TlAlO2 (R32); r2SCAN; energy separation between the two highest valence bands 0.83 eV